Simulation summary

[rev-vdW-DF2] adsorbed CCHCHCCCHCHC on Pt(111): nearest surface Pt distance from adsorbate C = 1.97 Å, maximum C-C bond length within the adsorbate = 1.44 Å
[rev-vdW-DF2] dissociative step H2* → 2 H* on the Ir(211) slab precovered to 2.2 MeCp nm⁻², surface cell area 1.82 nm² (remark: this method missed its lab check on clean surfaces' barriers; the barrier may be too high, as the path starts above the reactants' lowest state; the saddle is mainly another motion than the bond's breaking; the clean surface's value is doubtful; the clean surface's cell may differ in width): TS energy shift, covered minus clean surface, gas-referenced = 0.35 eV
[rev-vdW-DF2//r2SCAN+rVV10] (110) surface of NiF2, reaction Ni* + 2 F* + 2 CH3OH(g) → Ni vacancy + Ni(OCH3)2(g) + 2 HF(g) at a top Ni atom (originally bonded to 5 F), 1.20 nm² surface cell (remark: r2SCAN+rVV10 missed its lab check on which materials etch): overall ΔE per removed atom = 4.04 eV
[r2SCAN+rVV10] CdTe, Ni substituting for Cd (NiCd): nearest-neighbour distance dNN of Ni (neighbour: Te), charge 0 = 2.58 Å, off-center distance of the Ni dopant, charge state 0 = 0.08 Å, nearest-neighbour distance dNN of Ni (neighbour: Te), charge -1 = 2.55 Å, off-center distance of the Ni dopant, charge state -1 = 0.01 Å
[HSE06] m-ZrO2, Nb–F defect pair (NbZr–FO), charge 0, spin 1, on the O site with 3 Zr at a mean 2.09 Å, about C1 symmetry, nucleus: Zr with 7 O at 2.06 to 2.27 Å, 3.38 Å from the atom with the most spin (remark: hardly checked against measurements for such a metal; the isotropic part is numerically unsure by about 3 MHz; the isotropic part lacks core polarization): zirconium-91 principal hyperfine coupling (smallest in magnitude) = -3.52 MHz, ⁹¹Zr hyperfine interaction tensor eigenvalue of second-largest magnitude = -4.10 MHz, ⁹¹Zr principal hyperfine coupling constant of largest magnitude = -4.37 MHz
[r2SCAN+rVV10] one C atom on free-standing monolayer h-BN with a six-atom hole (one ring) (remark: barely checked against measurements): adsorption energy E_ads at the most favourable site (referenced to the free atom, positive means bound) = 6.29 eV, deepest-site energy referenced to an adatom on the defect-free sheet = -5.23 eV
[HSE06] Mg3CdTe4 (No. 215), Hf substituting for Mg (HfMg), chemically ordered alloy: nearest-neighbour distance dNN of Hf (neighbour: Te), charge +2 = 2.74 Å, off-center distance of the Hf dopant, charge state +2 = 0.01 Å, nearest-neighbour distance dNN of Hf (neighbour: Te), charge 0 = 2.82 Å, off-center distance of the Hf dopant, charge state 0 = 0.00 Å, nearest-neighbour distance dNN of Hf (neighbour: Te), charge -1 = 2.80 Å, off-center distance of the Hf dopant, charge state -1 = 0.41 Å
[r2SCAN] amorphous In-Ga-Zn oxide (In:Ga:Zn = 2:1:2), Ga atom (bonded to 4 O; to 5 O without the defect; 1.99 Å from the defect) at an O vacancy (charge +2; the missing O was bonded to 2 In and 1 Ga; nearest metals Ga at 2.0 Å, In at 2.4 Å, In at 2.4 Å, Zn at 3.1 Å and Ga at 3.3 Å) (remark: such values missed their lab check; a learned potential made the glass): gallium-71 quadrupolar coupling C_Q = 6.6 MHz, quadrupolar asymmetry parameter ηQ = 0.78
[PBEsol on HSE06 geometries] o-HfO2 (No. 29), vacancy–Y defect pair (VO–YHf), charge +2, spin 1/2, on the O site with 3 Hf at a mean 2.10 Å, about C1 symmetry, nucleus: Hf with 7 O at 2.08 to 2.23 Å, 2.11 Å from the atom with the most spin (remark: the electron may be partly the host's own; the isotropic part lacks core polarization): Hf-177 isotropic HFCC = -12.8 MHz, ¹⁷⁷Hf anisotropic hyperfine parameter b (A∥ = a + 2b) = -0.27 MHz
[ωB97M-V/SMD//B3LYP-D4] first intermediate (INT1) of the Al(OH)F(H2O)-NHAl(OH)2(H2O) + HF2⁻ reaction in water (Al–N bond cleavage, cluster model of AlN), 3 further explicit waters, etchant at 1 mol/L, a path on which the metal first binds the new group; at this point: with the bond whole and a new group other than water on the metal: Al-N Wiberg bond order (bond to the leaving group) = 0.40, central Al atomic charge (IAO) = 1.50 e, IAO partial charge of the leaving nitrogen atom = -1.04 e
[PBEsol ΔSCF on r2SCAN geometries] monoclinic HfO2(001) between Ti3AlC(001) electrodes, Hf atom (bonded to 5 O at 2.07 to 2.72 Å and 1 C at 2.20 Å; bonded to the added C; 2.7 Å into the monoclinic HfO2(001) from the electrode's outer plane) at C on O's site (1.5 Å outside the electrode's outer plane) in a stack (remark: atoms' shifts narrowly missed their lab check; one small model of the interface; atoms move off their sites; the stack's own moments are left out; without the defect, a final state screened by an electron from the metal, up to 1 eV under the poorly screened one; a final state screened by an electron from the metal, up to 1 eV under the poorly screened one; the frozen core made Hf's shifts 21% too large in test molecules): Hf 4f BE shift vs. the same atom without the defect = -0.63 eV, initial-state Hf 4f binding energy shift relative to the same atom in the defect-free structure = -0.46 eV, final-state term of ΔEB(Hf 4f) relative to the same atom in the defect-free model = -0.17 eV
[HSE06-D3(BJ)//r2SCAN+rVV10 with a CCSD(T) cluster correction] α-cristobalite SiO2(101) with a single-silanol surface concentration of 4.9 × 10¹⁴ cm⁻², reaction O-GaMe2* + AcOH → O-GaMe(OAc)* + CH4 (co-reactant's ligand exchange; following O-H* + GaMe3 → O-GaMe2* + CH4; the grafted Ga is bonded to one O and one OH of the surface), 1.63 nm² supercell (remark: not checked against measurements): ΔE from infinitely separated reactants to infinitely separated products = -1.36 eV, reaction energy ΔEr before product desorption, referenced to the separated reactants = -1.18 eV